Al2SbP (I-42d, No. 122), (101) face, top layer a half layer of Al, then Sb, from the bulk band edges
functional: HSE06
electron affinity: 3.7 eV

potassium yttrium tungstate (C2/c, No. 15), (22-1) face, top layer O, then KWO, from the bulk band edges
functional: r2SCAN
electron affinity: 3.1 eV

Gd3BiO7 (P-1, No. 2), (001) face, top layer a half layer of Bi, then 2 O, from the bulk band edges
functional: r2SCAN
electron affinity: 3.5 eV

Ge2SeS3 (Cm, No. 8), (40-1) face, top layer S, then S, from the bulk band edges
functional: HSE06
electron affinity: 4.4 eV

yttrium chromite (Pnma, No. 62), (001) face, top layer O, then 2 O and Y, from the bulk band edges
functional: HSE06
electron affinity: 1.3 eV

potassium hexafluoroarsenate (R-3, No. 148), (11-20) face, top layer F, then F and F, from the bulk band edges
functional: r2SCAN
electron affinity: 3.6 eV

Ba3ZrS5 (I4/mcm, No. 140), (110) face, top layer a half layer of Ba2S2, then BaS2, from the bulk band edges
functional: HSE06
electron affinity: 2.6 eV

hexagonal barium aluminate (P63, No. 173), (0001) face, top layer BaO, then Ba3O3, from the bulk band edges
functional: r2SCAN
electron affinity: 0.4 eV

CdIn4As4S (R3m, No. 160), (11-20) face, top layer CdIn4As4S, then CdIn4As4S, from the bulk band edges
functional: HSE06
electron affinity: 4.7 eV

Ba3In2P4 (C2/c, No. 15), (110) face, top layer Ba, then P, from the bulk band edges
functional: HSE06
electron affinity: 1.6 eV

Sr3Sn2O7 (Cmcm, No. 63), (111) face, top layer O, then 2 Sr, from the bulk band edges
functional: r2SCAN
electron affinity: 1.7 eV

half-Heusler TiCoAs, (100) face, top layer a half layer of Co, then TiAs, from the bulk band edges
functional: HSE06
electron affinity: 2.7 eV

GaAl7O12 (R-3, No. 148), (01-12) face, top layer a half layer of O, then 4 O and 4 Al, from the bulk band edges
functional: r2SCAN
electron affinity: 2.4 eV

ZnAl2SeS3 (P1), (1-10) surface, ending in half a plane of AlSeS over ZnAlS2, from the bulk band edges
functional: r2SCAN
electron affinity: 3.9 eV

rock-salt cadmium sulfide, (111) face, top layer a half layer of S, then Cd, from the bulk band edges
functional: HSE06
electron affinity: 5.9 eV
expt.: CdS (wurtzite, P63mc): electron affinity 4.73 eV

Tl3VSe4 (I-43m, No. 217), (100) face, top layer 2 Se, then Tl3V, from the bulk band edges
functional: HSE06
electron affinity: 4.1 eV

Ba3PN (P63/mmc, No. 194), (0001) face, top layer a half layer of N, then Ba3P, from the bulk band edges
functional: HSE06
electron affinity: 2.1 eV

barium iron tantalate (Fm-3m, No. 225), (100) face, top layer Ba2O2, then FeTaO4, from the bulk band edges
functional: HSE06
electron affinity: 0.8 eV

Cu2CdSiSe3S (Cm, No. 8), (001) face, top layer a half layer of Cu, then Se, from the bulk band edges
functional: HSE06
electron affinity: 3.8 eV

Ba3Sb4 (Fdd2), (101) surface, ending in Sb over Sb and 2 Ba, from the bulk band edges
functional: HSE06
electron affinity: 3.0 eV

NiPdF6 (R-3, No. 148), (01-12) face, top layer a half layer of F, then 2 F and NiPd, from the bulk band edges
functional: r²SCAN+U
electron affinity: 7.4 eV

V2O3(OH)2 (C2/m), (20-1) surface, ending in half a plane of O over H, from the bulk band edges
functional: HSE06
electron affinity: 5.5 eV

Ca2InRhO6 (P21/c), (010) surface, ending in O over O and Ca, from the bulk band edges
functional: HSE06
electron affinity: 5.3 eV

BeCdGe2As4 (I-4, No. 82), (100) face, top layer a half layer of As, then As, from the bulk band edges
functional: r2SCAN
electron affinity: 4.3 eV